Calculated properties

* Si: the Si(001) surface with 1 Br, 1 Cl, 1 Si and 1 H added, structure ac2fd7: PBEsol ΔE vs. initial structure -0.69 eV